According to LAK on r²SCAN geometries, an In atom (neighbours O at 2.18, 2.20, 2.22, 2.22, 2.25 and 2.32 Å; nearest metal Zn at 3.06 Å; 3.92 Å from the defect) at an O vacancy (charge +1; the missing O was bonded to 2 In and 2 Zn; nearest metals In at 2.1 Å, Zn at 2.4 Å, In at 2.4 Å, Zn at 2.8 Å and Zn at 3.8 Å) in amorphous InGaZnO₄ (a-InGaZnO₄) (remark: a learned potential made the glass; it may ionize in a larger cell; this form is never the stable one in HSE06) has a s-projected atomic spin population (PAW sphere) of 0.012 electrons, a p-projected spin density integrated over the atomic PAW sphere of 0.002 electrons and a nd↑ − nd↓ in the atom's PAW sphere of 0.000 electrons.